Calculated properties

Compound  Symmetry  Case  Method  Remark  Result
subsurface interstitial P under the Co/Si-terminated CoSi2(110) surface  -  1.2 P atoms/nm², most stable site up to 2.15 Å deep  rev-vdW-DF2  -  max. host atom displacement 0.37 Å; lattice distortion energy of the host 1.58 eV
a-In-Ga-O (cation ratio In:Ga = 1:2)  -  Ga atom (bonded to 4 O; 3.32 Å from the defect) at interstitial H (charge +1; as a hydroxyl; nearest metals Ga at 2.3 Å, In at 2.7 Å, Ga at 3.1 Å, In at 3.3 Å and Ga at 3.3 Å)  LAK on r2SCAN geometries  such values missed their lab check; a learned potential made the glass  C_Q (e²qQ/h) of ⁷¹Ga 19.6 MHz
TMS-functionalized α-cristobalite SiO2(101) with 2.4 O-TMS and 2.4 OH per nm²  -  C atom (in a molecule with no bond to the surface; bonded to N and 3 C; one of 2 alike) of intact adsorbed W(NtBu)2(NMe2)2, adsorption density 0.61 nm⁻²  PBEsol ΔSCF on r2SCAN+rVV10 geometries  its lab check passed, but had no case like this; one of several forms of this termination  C 1s core ionization energy (relative to the vacuum level of the surface with no adsorbate, calibrated using one experimental peak) 290.49 eV
dissociation of adsorbed CH3CH2I into adsorbed CH3CHI and H on Cl-precovered Rh(111) (6.0 Cl atoms per nm²)  -  1.01 nm² surface supercell  rev-vdW-DF2  this method missed its lab check on clean surfaces' barriers; the clean surface's value is doubtful  transition-state energy relative to that on the clean surface, both referenced to the gas phase 0.94 eV
non-crystalline In–Ga–Zn oxide with [In]:[Ga]:[Zn] = 1:3:6  -  O atom (bonded to 1 Ga and 3 Zn; 3.95 Å from the defect) at an O vacancy with one H 4.0 Å away (charge -1; as H on metal; the missing O was bonded to 2 Ga and 2 Zn; the metals nearest to the vacant site are Ga at 1.3 Å, Zn at 1.8 Å, Zn at 2.0 Å, Zn at 3.1 Å and Ga at 3.6 Å)  LAK on r2SCAN geometries  such values missed their lab check; a learned potential made the glass; metals trap two of the electrons, and in HSE06 such forms are almost never as stable as charge +1; includes a lasting rearrangement of the glass  C_Q (e²qQ/h) of ¹⁷O -2.47 MHz
hydroxylated m-HfO2(-111) with terminal and bridging OH coverages of 2.3 and 2.3 nm⁻²  -  C atom (bonded to 3 H and Si; one of 3 alike) of intact adsorbed SiMe3F, adsorption density 0.76 nm⁻²  HSE06 ΔSCF on r2SCAN+rVV10 geometries  its lab check passed, but had no case like this; at best metastable, as a reacted form is lower  C 1s core ionization energy (relative to the vacuum level of the surface with no adsorbate, calibrated using one experimental peak) 290.08 eV
a-In-Zn-O (cation ratio In:Zn = 5:1)  -  O atom (neighbours Zn at 2.11 Å (which has 5 O), Zn at 2.16 Å (4 O), In at 2.17 Å (5 O), In at 2.18 Å (3 O); 2.62 Å from the defect) at an O vacancy (charge 0; the missing O was bonded to 2 In and 1 Zn; nearest metals In at 1.2 Å, In at 2.1 Å, Zn at 2.2 Å, Zn at 3.1 Å and In at 3.4 Å)  HSE06 ΔSCF on r2SCAN geometries  not checked against measurements; a learned potential made the glass  ΔEB(O 1s) with respect to the pristine-film O average -0.27 eV
the reaction SiH3I* → SiH3* + I* on Si/Ti-terminated C54-TiSi2(131) (axes a < b < c)  -  -  RPBE//rev-vdW-DF2  not checked against measurements  energy of reaction with all species adsorbed separately -1.17 eV
gaseous AlCl2Br  -  name: bromodichloroaluminium  binary-encounter-Bethe (BEB) theory on G0W0 levels//ωB97X-D3(BJ)  not checked against measurements  total EI cross section (100 eV) 12.4 Å²; total EI cross section (200 eV) 9.38 Å²; total EI cross section (500 eV) 5.27 Å²; total EI cross section (1000 eV) 3.14 Å²
reaction NiCp(NO)* → Ni(cyclo[CCHCHCHCH])(NO)* + H* on Al/Ni-terminated NiAl(110) precovered with 4.3 C2H5 per nm²  -  0.94 nm² surface supercell  harmonic transition-state theory on optB88-vdW//rev-vdW-DF2  the same calculation in rev-vdW-DF2 missed its lab check on clean surfaces' barriers; the barrier may be too high, as the path starts above the reactants' lowest state; the layer rearranges into a higher form than its reference, and a lower one may exist; may be too fast, as any rise to the separated fragments isn't counted  log10 of the reactive sticking coefficient at 300 °C, neglecting site blocking by the layer -6.6
gaseous W(CO)5(thf)  -  name: pentacarbonyl(tetrahydrofuran)tungsten  binary-encounter-Bethe (BEB) theory on G0W0 levels//ωB97X-D3(BJ)  not checked against measurements  total EI cross section (8 eV) 0.396 Å²; total EI cross section (10 eV) 1.73 Å²; total EI cross section (12 eV) 2.95 Å²; total EI cross section (15 eV) 5.20 Å²; total EI cross section (20 eV) 11.8 Å²; total EI cross section (30 eV) 22.3 Å²
alpha-Al2O3  R-3c  Ga on Al's site next to La on Al's site, charge +2, spin 1, about C1 symmetry, nucleus: O with 3 Al at 1.86 to 1.95 Å, 1 O at 2.11 Å and 1 La at 2.23 Å, 5.31 Å from the atom with the most spin  HSE06 hybrid DFT  -  principal component of A(¹⁷O) with the smallest absolute value -7.01 MHz; oxygen-17 hyperfine interaction tensor eigenvalue with the middle absolute value -7.32 MHz; largest-magnitude principal value of the ¹⁷O hyperfine tensor -92.6 MHz; core-polarization contribution to the ¹⁷O isotropic hyperfine coupling constant 23.9 MHz